formula	functional	remark	nearest-neighbour C–Mo distance in charge state -1 [Å]	Bader (QTAIM) charge of the C atom, q = -1 [e]	nearest-neighbour C–Mo distance in charge state -2 [Å]	Bader (QTAIM) charge of the C atom, q = -2 [e]
C_Te–V_Te complex with both defects in the same Te plane of free-standing monolayer 2H-MoTe2	hybrid DFT (HSE06)	such sites, shapes and spins missed their lab check	1.96	-1.04	1.92	-1.06